Calculated properties

Formula  Symmetry  Method  Volume [Å³ per atom]
F$_{6}$NOSb  P1  r²SCAN+rVV10  13.0
Ca$_{2}$YS$_{3}$ (calcium yttrium sulfide)  P$\bar{3}$m1  r²SCAN+rVV10  22.0
GaVO$_{4}$ (gallium vanadium oxide)  Pc  r2SCAN  18.9
MgNiZn2Ge  P4/nmm  PBEsol  15.2